{"formula": "(110)-oriented Sr2SnBiP2 surface", "sg": "No. 99", "case": "6.3-Å-thick slab", "xc": "r²SCAN", "remark": "doubtful", "density of electronic states g(E) within roughly 0.2 eV on either side of the Fermi level [states/eV per atom]": 0.454}
{"formula": "(110)-oriented RuPt4 surface", "sg": "No. 139", "case": "5.9-Å-thick slab", "xc": "GGA-PBE", "density of electronic states g(E) within roughly 0.2 eV on either side of the Fermi level [states/eV per atom]": 1.564}
{"formula": "TaNb", "sg": "No. 67", "xc": "GGA-PBE", "density of electronic states g(E) within roughly 0.2 eV on either side of the Fermi level [states/eV per atom]": 1.434, "⟨vF⟩ [10⁵ m/s]": 4.442}
{"formula": "(100)-oriented WMoSi4 surface", "sg": "No. 65", "case": "11.2-Å-thick slab", "xc": "r²SCAN", "density of electronic states g(E) within roughly 0.2 eV on either side of the Fermi level [states/eV per atom]": 0.356}
{"formula": "ZrTiSe2Te2", "sg": "No. 6", "case": "atomically thin sheet, layer count 2", "xc": "LDA", "remark": "doubtful", "density of electronic states g(E) within roughly 0.2 eV on either side of the Fermi level [states/eV per atom]": 0.281}
{"formula": "(100)-oriented CoNiSi4 surface", "sg": "No. 12", "case": "18.7-Å-thick slab", "xc": "GGA-PBE", "density of electronic states g(E) within roughly 0.2 eV on either side of the Fermi level [states/eV per atom]": 0.208}
{"formula": "AuCuSb2", "case": "thin film exposing the (10-10) face, ≈11 Å thick, Sb → Ag substitution at the outermost Sb sites", "xc": "PBE+D3", "remark": "doubtful", "density of electronic states g(E) within roughly 0.2 eV on either side of the Fermi level [states/eV per atom]": 0.362}
{"formula": "NbSTe", "sg": "No. 160", "xc": "GGA-PBEsol", "density of electronic states g(E) within roughly 0.2 eV on either side of the Fermi level [states/eV per atom]": 1.043, "⟨vF⟩ [10⁵ m/s]": 2.118}
{"formula": "AsNbS4", "sg": "No. 8", "xc": "r2SCAN+rVV10", "density of electronic states g(E) within roughly 0.2 eV on either side of the Fermi level [states/eV per atom]": 0.126}
{"formula": "(010)-oriented Ti3CoPd2Ge3 surface", "sg": "No. 38", "case": "22.9-Å-thick slab", "xc": "r²SCAN", "density of electronic states g(E) within roughly 0.2 eV on either side of the Fermi level [states/eV per atom]": 0.677}
{"formula": "fluorite-type Al2Cu", "sg": "Fm-3m", "case": "(110) surface, 4.1 Å film", "xc": "r²SCAN", "remark": "doubtful", "density of electronic states g(E) within roughly 0.2 eV on either side of the Fermi level [states/eV per atom]": 0.447}
{"formula": "(111)-oriented fluorite-type NiSi2 surface", "case": "15.7-Å-thick slab", "xc": "GGA-PBE", "density of electronic states g(E) within roughly 0.2 eV on either side of the Fermi level [states/eV per atom]": 0.334}
{"formula": "Pt3Se2Te4", "sg": "Cm", "case": "(010) surface, 7.9 Å film", "xc": "GGA-PBE", "density of electronic states g(E) within roughly 0.2 eV on either side of the Fermi level [states/eV per atom]": 0.514}
{"formula": "WTiO4", "sg": "No. 119", "xc": "LDA", "density of electronic states g(E) within roughly 0.2 eV on either side of the Fermi level [states/eV per atom]": 0.290, "Hill-averaged shear modulus GH [GPa]": 117.0, "Hill-averaged Young's modulus [GPa]": 295.6, "second-order elastic constant C11 [GPa]": 716.8, "second-order elastic constant C12 [GPa]": 101.5, "second-order elastic constant C13 [GPa]": 46.18}
{"formula": "monteponite (CdO)", "case": "(001) surface plane, 7.0-Å-thick slab", "xc": "LDA", "density of electronic states g(E) within roughly 0.2 eV on either side of the Fermi level [states/eV per atom]": 0.068}
{"formula": "(110)-oriented CsCl-type CoSi surface", "sg": "No. 221", "case": "7.8-Å-thick slab", "xc": "GGA-PBE", "density of electronic states g(E) within roughly 0.2 eV on either side of the Fermi level [states/eV per atom]": 0.602, "spin polarisation of the electronic states near the Fermi level [%]": 7.69, "largest local magnetic moment (spin contribution) [Bohr magnetons]": 0.464}
{"formula": "hcp Ag", "sg": "P63/mmc", "case": "(10-10) surface, 4.9 Å film", "xc": "SCC-DFTB (tight binding)", "density of electronic states g(E) within roughly 0.2 eV on either side of the Fermi level [states/eV per atom]": 0.354}
{"formula": "PtNiSi2", "sg": "No. 26", "xc": "GGA-PBEsol", "density of electronic states g(E) within roughly 0.2 eV on either side of the Fermi level [states/eV per atom]": 0.236}
{"formula": "(111)-oriented fluorite-type CoSi2 surface", "sg": "No. 225", "case": "9.2-Å-thick slab", "xc": "LDA", "density of electronic states g(E) within roughly 0.2 eV on either side of the Fermi level [states/eV per atom]": 0.685}
{"formula": "TiMoFe2", "sg": "P4/mmm", "case": "(110) surface, 8.3 Å film", "xc": "LDA", "density of electronic states g(E) within roughly 0.2 eV on either side of the Fermi level [states/eV per atom]": 1.194, "spin polarisation of the electronic states near the Fermi level [%]": -1.20, "largest local magnetic moment (spin contribution) [Bohr magnetons]": 0.433}
{"formula": "Y2AlSi2", "sg": "Immm", "xc": "r²SCAN", "density of electronic states g(E) within roughly 0.2 eV on either side of the Fermi level [states/eV per atom]": 0.436}
{"formula": "NiB", "case": "thin film exposing the (001) face, ≈9 Å thick, B → Al substitution at the outermost B sites", "xc": "LDA", "density of electronic states g(E) within roughly 0.2 eV on either side of the Fermi level [states/eV per atom]": 0.427}
{"formula": "Mg2Pb", "case": "thin film exposing the (110) face, ≈10 Å thick, Pb → Cd substitution at the outermost Pb sites", "xc": "r²SCAN", "density of electronic states g(E) within roughly 0.2 eV on either side of the Fermi level [states/eV per atom]": 0.515}
{"formula": "EuZn3", "sg": "Fm-3m", "case": "(110) surface, 7.0 Å film", "xc": "PW91", "remark": "doubtful", "density of electronic states g(E) within roughly 0.2 eV on either side of the Fermi level [states/eV per atom]": 0.971, "spin polarisation of the electronic states near the Fermi level [%]": 28.25}